First-principles data

CoScZnZr (F-43m), Hf_Zr, with 25% hafnium by GGA-PBEsol => density of states within about 0.4 eV of the Fermi level 0.811 states/eV per atom
Al4TaTi(010) (Cmcm), 18.2 Å thick film by r2SCAN+SOC => surface energy 1.88 J/m²